Computed values

- Pt6Ge3Si (C2/m): PBEsol density of states N(E) averaged over approximately E_F ± 0.4 eV 0.354 states/eV per atom
- TaNb2SiC4 (P3m1), neutral Ta-on-Si antisite, 32-atom cell: LAK density of states N(E) averaged over approximately E_F ± 0.4 eV 0.356 states/eV per atom
- Zr2Fe3Ge (P63/mmc): PBEsol density of states N(E) averaged over approximately E_F ± 0.4 eV 0.676 states/eV per atom, near-E_F spin polarization -10.83 %, maximum local spin moment 1.613 Bohr magnetons
- A15 Nb3Sn (Pm-3n), Si substituting for Sn, 1 in 8: LDA density of states N(E) averaged over approximately E_F ± 0.4 eV 1.132 states/eV per atom